Simulation summary

When an In atom (neighbours O at 2.12, 2.14, 2.15, 2.20, 2.21 and 2.22 Å; nearest metal Ga at 3.15 Å; 2.69 Å from the defect) at interstitial H (charge +1; as a hydroxyl; nearest metals In at 2.5 Å, In at 2.7 Å, Ga at 2.7 Å, In at 2.7 Å and In at 2.9 Å) in amorphous In-Ga mixed oxide with a molar In-to-Ga ratio of 2:1 is calculated with r2SCAN (remark: not checked against measurements; a learned potential made the glass; without the cell's charged background, about 0.2 eV higher per unit of positive charge; with the core hole its sign may differ), the ΔEB(In 1s, initial state) with respect to the pristine-film In average is 0.28 eV and the change in the atom's initial-state In 1s binding energy on introducing the defect is 0.44 eV.

We ran r2SCAN on an In atom (bonded to 5 O; 3.97 Å from the defect) at an O vacancy (charge 0; the missing O was bonded to 4 In; nearest metals In at 1.8 Å, In at 1.9 Å, In at 2.2 Å, In at 2.9 Å and In at 3.5 Å) in In₂O₃ in the amorphous state (remark: not checked against measurements; a learned potential made the glass; it may ionize in a larger cell; with the core hole its sign may differ) and found that its ΔEB(In 1s, initial state) with respect to the pristine-film In average is -0.09 eV and its change in the atom's initial-state In 1s binding energy on introducing the defect is -0.01 eV.

When an In atom (neighbours O at 2.11, 2.13, 2.17, 2.20, 2.28 and 2.44 Å; nearest metal Zn at 3.05 Å; 2.27 Å from the defect) at an O vacancy (charge +2; the missing O was bonded to 2 In and 2 Zn; nearest metals Zn at 2.1 Å, In at 2.2 Å, In at 2.3 Å, Zn at 2.5 Å and Ga at 2.7 Å) in amorphous InGaZnO4 (cooled at 3 K/ps) is calculated with r2SCAN (remark: not checked against measurements; a learned potential made the glass; includes a lasting rearrangement of the glass; without the cell's charged background, about 0.2 eV higher per unit of positive charge; with the core hole its sign may differ), the ΔEB(In 1s, initial state) with respect to the pristine-film In average is 0.09 eV and the change in the atom's initial-state In 1s binding energy on introducing the defect is -0.46 eV.

We ran r2SCAN on an In atom (bonded to 4 O; to 5 O without the defect; 3.08 Å from the defect) at interstitial H (charge -1; as a hydroxyl; nearest metals Ga at 2.4 Å, Ga at 2.5 Å, In at 2.6 Å, Ga at 2.7 Å and In at 2.9 Å) in a-In–Ga–Zn–O with cation ratio In:Ga:Zn = 2:3:1 (remark: not checked against measurements; a learned potential made the glass; it may ionize in a larger cell; metals trap two of the electrons, and in HSE06 such forms are almost never as stable as charge +1; without the cell's charged background, about 0.2 eV higher per unit of positive charge; with the core hole its sign may differ) and found that its ΔEB(In 1s, initial state) with respect to the pristine-film In average is -0.22 eV and its change in the atom's initial-state In 1s binding energy on introducing the defect is 0.07 eV.